r2SCAN+rVV10//rev-vdW-DF2 gives the reaction Al(acac)Cl2* → Al(acac)Cl* + Cl* on Al-terminated Ni2Al3(10-11) (acac: acetylacetonate) (remark: the same calculation in rev-vdW-DF2 missed its lab check) an activation barrier from the adsorbed reactant of 0.15 eV and an energy of the transition state relative to the gas-phase reactant of -2.91 eV.